When 1T-HfSe2 (space group P-3m1, #164) (+1.6% axial strain in the [1-100] direction) is calculated with rev-vdW-DF2, the frequency of the lowest Γ-point optical mode (negative values denote imaginary frequencies) is 88.15 cm^-1.
When tetragonal La2GaSi2 (space group P4/mbm, #127) is calculated with PBEsol, the frequency of the lowest Γ-point optical mode (negative values denote imaginary frequencies) is 62.48 cm^-1.
When orthorhombic GaBAsSb (space group Pmm2, #25) is calculated with PBEsol, the formation enthalpy is 0.18 eV/atom.
When monoclinic Ni9Cu2Ag (space group C2/m, #12) is calculated with HSE06, the net magnetic moment μ is 0.67 Bohr magnetons per atom.
When tetragonal Cd2PAt (space group I-42d, #122) is calculated with PBEsol, the C13 is 32.88 GPa, the C33 is 50.79 GPa, the C44 is 15.32 GPa, the νH is 0.364, the vL (polycrystal) is 2.931 km s⁻¹ and the polycrystalline transverse sound velocity is 1.355 km s⁻¹.
When tetragonal PbSiN2 (space group I-42d, #122) (lattice parameters set to CaSiN2 values) is calculated with HSE06, the computed lowest direct band-gap energy E_dir is 1.580 eV.
When Cu2Sb-type MnAlGe (space group P4/nmm) (at 10 GPa) is calculated with PBEsol, the frequency of the lowest Γ-point optical mode (negative values denote imaginary frequencies) is 134.8 cm^-1.
We ran r2SCAN+rVV10 on monoclinic CsVBr6 (space group C2/m, #12) and found that its computed energy band gap is 0.48 eV.